Calculated properties

SiH2Cl2 adsorbed on graphite(0001), undissociated, 0.77 molecules/nm²
functional: rev-vdW-DF2//r2SCAN+rVV10
remark: not checked against measurements
adsorption energy (negative if bound): -0.35 eV

GaAs, Pt in an interstitial position (Pt(i)), most stable configuration of each charge state
functional: HSE
relaxation volume ΔV_rel of the +1 charge state, Fermi energy at the valence band edge: 20.5 Å^3
relaxation volume at charge +1, Fermi level at the bottom of the conduction band: 39.3 Å^3
lowest (most negative or least positive) strain derivative of the formation energy among defect orientations, (001) biaxial tension, charge state +1, Fermi level at the valence band maximum: -130 meV/%
upper bound over defect orientations of the formation energy change per unit tensile biaxial strain in the (001) plane, charge +1, Fermi level at VBM: -93 meV/%
strain derivative of the defect formation energy for uniaxial stress along [110] (tensile strain positive), charge state +1, EF at the VBM, minimum over defect orientations: -76 meV/%
upper limit over orientations of the formation energy vs. tensile strain slope, uniaxial stress along [110], charge +1, Fermi energy at the valence band edge: -31 meV/%

ZrHfO4 [Pc], Ta-H pair (Ta(Hf)–H(i)), N↑ − N↓ equivalent to 1 μB at q = -1 and 0 μB at q = -2, higher-lying local minimum at q = -1
functional: HISS + one-dimensional multiphonon theory with HSE06 coupling
remark: a lower electronic state was found; such values missed their lab check badly, and real capture can be far faster
direct non-radiative multiphonon capture cross-section for electrons at 300 K, defect initially in charge state -1: 1.4e-16 cm²

BH3(a) → BH2(a) + H(a) on Rh(211) precovered with 1.7 hexafluoroacetylacetonato ligands/nm², 1.78 nm² cell, hfac: hexafluoroacetylacetonate
functional: r2SCAN+rVV10//rev-vdW-DF2
remark: the same calculation in rev-vdW-DF2 missed its lab check on clean surfaces' barriers; the layer has a lower arrangement that the search missed; the search may have missed a lower arrangement of the layer; the slab's lower magnetic state isn't used; the clean surface's cell may differ in width
TS energy shift, covered minus clean surface, gas-referenced: 0.13 eV

polar orthorhombic (Pca21) Hf0.5Zr0.5O2 with Al on 6.25% of the cation sites and H on 3.12% of the anion sites, fully relaxed at zero stress, one Hf15Zr15Al2O62H2 special quasirandom structure, uniform switching path that exchanges the polar and spacer layers
functional: HSE06 on r2SCAN+rVV10 geometries
remark: not checked against measurements; the saddle didn't fully converge; the band's highest image may be no saddle
ferroelectric switching barrier: 53.3 meV per formula unit

bare Pt(111) surface, O atom (bonded to 3 Pt of the surface) of reacted O3 (split into O2 (on Pt) and O (on Pt)), adsorption density 0.94 nm⁻²
functional: r2SCAN on r2SCAN+rVV10 geometries
remark: other products may be lower
O Bader charge (ground state): -0.71 e
Q_Bader of O (final state, incl. core-hole charge): -0.60 e
Bader electrons gained by the adsorbate upon core-hole creation (overestimates the charge transfer): 0.90

Ge(001)-(2×1):Cl, reaction PH3(g) + Cl* → PH2* + HCl(g) (exchange with a surface group; the two bonds swap partners) at a surface Ge atom, cell cross-section 2.56 nm² parallel to the surface
functional: ωB97M-V//r2SCAN+rVV10 with a CCSD(T) cluster correction
remark: not checked against measurements
energy of adsorption before reaction, with negative values for bound states: -0.17 eV
overall reaction energy, from separated reactants to separated products: 0.03 eV
reaction energy to the adsorbed product state, referenced to the separated reactants, before desorption: -0.07 eV
desorption energy E_des (gaseous product): 0.10 eV

a shorted capacitor of tetragonal (P42/nmc) HfO2 (100) between O-ended IrO2(100) electrodes, 8 cation planes thick, clamped to the polar phase's lattice, pseudocubic indices, fourfold axis in the plane along the polar phase's long axis, rutile IrO2 strained to fit the film, abrupt single-domain model, at the narrower of its two interfaces
functional: r2SCAN+rVV10
remark: not checked against measurements; the electrode is strained by up to 5.1%; the film didn't stay uniform, so its phase and any polarization are only the starting ones; an electrode reconstructed; the film reconstructed here
d(outermost film cations–first electrode plane): 1.58 Å
buckling of the interfacial electrode plane: 0.78 Å
Bader charge summed over the near half of the electrode, per interface area: -1.42 e/nm²
mean Bader charge q_Bader of the film's outermost O: -1.11 e
largest outward offset of the film's O from its terminal cation layer: 1.54 Å

anatase-type TiO2 with a clean exposed (101) plane, ordered monolayer of the carboxylic acid C12H25NO2 (R-COOH → RCOO* + H*, R = 11-aminoundecyl, H* on a surface anion), 5.17 × 10¹⁴ molecules/cm², 2 per cell
functional: r2SCAN+rVV10 on rev-vdW-DF2 geometries
remark: this kind of calculation missed its lab check; such changes were mostly too negative
WF shift vs. uncoated substrate (flat-band vacuum-level step): -0.39 eV

Cu2O [Pn-3m], Cl-N pair (Cl(O)–N(O)), charge 0, atom: N with 5 Cu at 1.82 to 1.89 Å, part of the defect
functional: PBEsol ΔSCF on r2SCAN geometries
remark: such values missed their lab check
N 1s XPS chemical shift vs. N on the O site (q = -1): 1.30 eV

AlH(CH3) adsorbed on Al/Ni-terminated NiAl(110) precovered with 2.4 (Cp) per nm², 1.64 nm² cell
functional: optB88-vdW//rev-vdW-DF2
remark: the same calculation in rev-vdW-DF2 missed its lab check on clean surfaces; the search may have missed a lower arrangement of the layer
ΔEf vs. Al(s) and CH4(g): -0.57 eV

a-In–Ga–Zn–O with cation ratio In:Ga:Zn = 10:1:1, O atom (bonded to 2 In and 1 Ga; 3.21 Å from the defect) at an O vacancy (charge 0; the missing O was bonded to 3 In and 1 Ga; nearest metals Ga at 1.7 Å, In at 1.9 Å, In at 2.4 Å, In at 2.9 Å and In at 3.5 Å)
functional: r²SCAN
remark: not checked against measurements; a learned potential made the glass; with the core hole its sign may differ
initial-state O 1s binding energy relative to the average for oxygen in the defect-free film: 0.08 eV
defect-induced initial-state shift in the O 1s binding energy of the same atom: -0.20 eV

rearranged form of amorphous SiO2 with F, one impact of a neutral 25 eV Kr atom, incident along the normal, on a line that passes 0.56 Å from F 1.4 Å below the top and 0.92 Å from Si 2.3 Å below the top, slab at 0 K
functional: r2SCAN molecular dynamics
remark: not checked against measurements; the slab is thin for this impact; one trajectory, not a mean; a learned potential made the glass
number of the slab's bonds left broken between the atoms that remain, after relaxing: 1
N_new, new bonds in the slab between remaining atoms after relaxing: 2

monoclinic HfO2 [P21/c], Ba on Hf's site, charge -1, spin 1/2, about C1 symmetry, nucleus: Hf with 7 O at 2.00 to 2.75 Å, 2.75 Å from the atom with the most spin
functional: DD-PBE0 on HSE06 geometries
remark: this charge is never the stable one
local spin population from Voronoi analysis: -0.010 electrons

tmeda adsorbed on Al-terminated Ni2Al3(10-11), tmeda: tetramethylethylenediamine
functional: detailed balance with unit sticking on rev-vdW-DF2
remark: this method missed its lab check on binding energies
log10 k_des (s⁻¹) at 200 °C: 2.7
log10 k_des (s⁻¹) at 300 °C: 5.6
log10 k_des (s⁻¹) at 400 °C: 7.5

bare Ta(110) surface, surface Ta atom (bonded to H and 10 Ta, and to N of the adsorbate; 0.1 Å above the adsorbate-free surface's top heavy atom) beside the adsorbed product of the step NH2* → NH* + H* (earlier: NH2 is adsorbed alone), adsorption density 0.81 nm⁻²
functional: PBEsol ΔSCF on r2SCAN+rVV10 geometries
remark: the product may have lower forms
BE(Ta 4f7/2) relative to the Fermi edge with single-line experimental calibration: 22.17 eV
EB(Ta 4f7/2) − EB(substrate Ta 4f7/2): 0.61 eV

additional S atom in a-MoN, in one simulation cell, at the energetically most favorable site, 2.32, 2.48, 2.71 and 2.82 Å from neighboring Mo atoms
functional: r²SCAN
remark: a most stable site has a host atom moved to another place, and a lower one may have been missed; a learned potential made the glass
S Bader charge: -0.91 e
estimated partial volume per S atom: 5.7 Å^3
largest displacement of any host atom (here N): 3.06 Å

HfSiO4 [I41/amd], F on O's site next to La on Hf's site, charge 0, Cs symmetry, local vibrational mode: the only one, mainly a stretch of Si-F, in a phonon gap
functional: PBEsol at r2SCAN's lattice
remark: its lab check passed, but had no case like this
harmonic vibrational wavenumber: 757 cm-1

cubic ZnS, Ru incorporated on the Zn sublattice (Ru(Zn))
functional: r2SCAN with HSE06 band edges
remark: such peaks were too low in GaN
emission peak energy for radiative electron capture in charge state +1: 1.55 eV

a-In–Ga–Zn–O with cation ratio In:Ga:Zn = 2:3:1, O atom (bonded to 3 Ga; 2.57 Å from the defect) at an O vacancy holding one H (charge +1; as H on metal; the missing O was bonded to 2 Ga and 1 Zn; nearest metals Ga at 1.7 Å, Ga at 1.7 Å, Zn at 2.6 Å, Ga at 3.5 Å and Zn at 3.5 Å)
functional: r²SCAN
remark: not checked against measurements; a learned potential made the glass; includes a lasting rearrangement of the glass; without the cell's charged background, about 0.2 eV higher per unit of positive charge; with the core hole its sign may differ
initial-state O 1s binding energy relative to the average for oxygen in the defect-free film: 0.16 eV
defect-induced initial-state shift in the O 1s binding energy of the same atom: -0.14 eV

gaseous ZnEt2(PMe3), name: diethyl(trimethylphosphine)zinc
functional: binary-encounter-Bethe (BEB) theory on G0W0 levels//ωB97X-D3(BJ)
remark: not checked against measurements
total electron-impact ionization cross section at 50 eV: 27.0 Å²
total electron-impact ionization cross section at 70 eV: 28.5 Å²
total electron-impact ionization cross section at 100 eV: 27.9 Å²
total electron-impact ionization cross section at 200 eV: 22.5 Å²
total electron-impact ionization cross section at 500 eV: 13.6 Å²
total electron-impact ionization cross section at 1000 eV: 8.38 Å²

amorphous InZnO_x (In/Zn = 5/1), O atom (bonded to 4 In; 3.84 Å from the defect) at an O vacancy (charge +2; the missing O was bonded to 4 In; nearest metals In at 2.3 Å, In at 2.7 Å, In at 2.7 Å, In at 2.9 Å and In at 3.5 Å)
functional: LAK on r2SCAN geometries
remark: such values missed their lab check; a learned potential made the glass; includes a lasting rearrangement of the glass
nuclear quadrupole coupling constant C_Q of ¹⁷O: 0.60 MHz

4H-SiC(0001) with 1 ML H (one per top Si), reaction Si-H* + InMe3 → Si-InMe2* + CH4 (ligand exchange on a hydrogen-ended surface), calculated in a cell of 0.98 square nanometers
functional: RPBE//r2SCAN+rVV10
remark: not checked against measurements; on the hexagonally stacked one of this polytype's two terraces
energy change on reactant adsorption (adsorbed minus separated): 0.22 eV
energy of the separated products relative to the separated reactants: -0.41 eV
ΔE_rxn from separated reactants to products still adsorbed on the surface: -0.31 eV
desorption energy of the gaseous byproduct: -0.10 eV

amorphous In-Ga-Zn oxide (In:Ga:Zn = 5:1:3), metal with a share of the trapped electrons at interstitial H (charge -1; with two electrons trapped on metals)
functional: HSE06 on r2SCAN geometries
remark: such values missed their lab check; a learned potential made the glass; most sites may ionize in a larger cell; most sites include a lasting rearrangement of the glass; most sites are probably less stable than at charge +1
⁶⁷Zn QCC magnitude (C_Q), avg. of 7 sites where the metal is Zn: 18.7 MHz
⁶⁷Zn NMR quadrupolar coupling magnitude abs(C_Q), lowest of 7 Zn sites: 11.2 MHz
maximum magnitude of the ⁶⁷Zn quadrupolar coupling constant C_Q over 7 sites where that atom is Zn: 23.5 MHz
variability (1 SD) in the magnitude of the ⁶⁷Zn QCC (C_Q) across 7 Zn-occupied sites: 5.3 MHz

wurtzite GaN [P63mc], Cd on Ga's site next to Cd on Ga's site, charge +1, spin 3/2, about C1 symmetry, nucleus: Ga with 4 N at 1.90 to 1.96 Å, 4.09 Å from the atom with the most spin
functional: HSE
remark: the isotropic part lacks core polarization
⁶⁹Ga A-tensor eigenvalue of least magnitude: -31.4 MHz
middle principal value of A(⁶⁹Ga) by magnitude: -34.0 MHz
largest-magnitude principal value of the ⁶⁹Ga hyperfine tensor: -34.5 MHz

alpha-Al2O3 [R-3c], Ge on Al's site next to Hf on Al's site, charge -1, spin 1/2, about C3 symmetry, nucleus: Ge with 3 O at 2.01 Å, part of the defect and with the most spin
functional: DD-PBE0 on HSE06 geometries
remark: the isotropic part lacks core polarization
⁷³Ge Fermi contact hyperfine interaction: -172 MHz
⁷³Ge dipolar hyperfine constant T (A∥ = a_iso + 2T): -31.1 MHz

beta-Si3N4, Rh in an interstitial position (Rh(i)), charge -2, spin 1/2, about C3h symmetry, nucleus: N with 3 Si at 1.73 to 1.74 Å, 6.0 Å from the atom with the most spin, mean of 6 alike
functional: HSE
remark: this charge is never the stable one
¹⁴N principal hyperfine coupling constant (smallest in magnitude): 1.42 MHz
nitrogen-14 hyperfine interaction tensor eigenvalue with the middle absolute value: 1.42 MHz
¹⁴N HFC tensor principal value of greatest magnitude: 1.67 MHz
core-polarization correction to the ¹⁴N Fermi-contact hyperfine coupling: -0.03 MHz

reaction Ru(dmbd)(CO)2* → Ru(CO)2* + dmbd* on Al/Ru-terminated RuAl(110), dmbd: 2,3-dimethylbutadiene
functional: optB88-vdW//rev-vdW-DF2
remark: the same calculation in rev-vdW-DF2 missed its lab check; the saddle is mainly another motion than the bond's breaking
Ea from the adsorbed reactant: 1.06 eV

a shorted capacitor of tetragonal (P4mm) KNbO3 (001) between LaO-ended LaNiO3(001) electrodes, 17 cation planes thick, ending in NbO2, cubic perovskite LaNiO3 strained to fit the film, started as one domain, polarity named as it started
functional: PBEsol on r2SCAN+rVV10 geometries
remark: the same calculation in HSE06 missed its lab check; the film split into two opposed domains, so its polarization and field are only means; sensitive to the k-mesh; carriers spilled into the film in r2SCAN+rVV10, so barriers and fields reflect a pinned band edge, not the interface; rough, as the potential in the film isn't linear
electron injection barrier at the electrode from which the polarization points away: -0.36 eV
Φn (P pointing toward the interface): -0.40 eV
p-type Schottky barrier with polarisation pointing away from the interface: 1.89 eV
EF − EV at the interface that the polarisation points towards: 1.94 eV

single interstitial Y atom in a-SiOCN:H with 11% H, averaged over the lowest-energy site in each cell
functional: DD-PBE0 on r2SCAN geometries
remark: not checked against measurements; the glass is a bond-switching model
(3+/+) transition level above the valence band: 2.70 eV

GaAs:Sb (F-43m, N_Sb = 3.4×10²⁰ cm⁻³, 1.56% of As sites), periodically repeated neutral dopants, lattice constants fixed at the undoped r2SCAN values
functional: r²SCAN
average linear lattice strain if the cell were allowed to relax: 0.132 %
relative change in lattice parameter per unit dopant concentration: 3.83 Å^3

bixbyite In2O3 [Ia-3], F on O's site next to Zn on In's site, charge +1, spin 1/2, on the In site with 6 O at a mean 2.19 Å, about C1 symmetry, nucleus: In with 6 O at 2.17 to 2.22 Å, 2.22 Å from the atom with the most spin
functional: HSE
¹¹⁵In nuclear quadrupole coupling constant: 152 MHz
nuclear quadrupole coupling asymmetry η: 0.21
local spin population from Voronoi analysis: -0.004 electrons
spin-up minus spin-down s occupation in the atom's PAW sphere: -0.003 electrons
l = 1 component of the spin population in the atom's PAW sphere: -0.003 electrons
Nd↑ − Nd↓ in the atom's PAW sphere: 0.001 electrons